Calculations on vacancy-mediated migration of Sn in AlOs (Pm-3m) (occupying the Al lattice site, associated with a missing Al atom) with DFT-r2SCAN (remark: this method missed its lab check; an upper bound) yield an extrinsic diffusion activation energy (fixed vacancy concentration) of 3.79 eV. Calculations on Ti migration by the vacancy mechanism in HfC (Fm-3m) (on Hf's site, paired with a vacancy of Hf) with PBEsol on r²SCAN geometries (remark: the same calculation in r2SCAN missed its lab check; a lower path may be missing) yield an extrinsic diffusion activation energy (fixed vacancy concentration) of 5.14 eV.